First-principles data

Task: estimate the r²SCAN molecular dynamics result for the recoil ejection of O from the surface of α-cristobalite SiO2(101) with 4.9 Si-CH3 per nm² (kick along the outward normal to the O atom, which has 2 O-Si bonds to the surface and lies 2.45 Å below the highest atom, 1.63 nm² cell at 0 K, one trajectory after a recoil of 11.92 eV).
Answer: E_kin,⊥ of the O atom at 4.61 fs 10.04 eV, E_kin,⊥ of the O atom at 9.96 fs 6.24 eV, E_kin,⊥ of the O atom at 15.84 fs 3.27 eV, E_kin,⊥ of the O atom at 26.27 fs 1.54 eV, E_kin,⊥ of the O atom at 39.77 fs 0.88 eV and E_kin,⊥ of the O atom at 56.27 fs 0.53 eV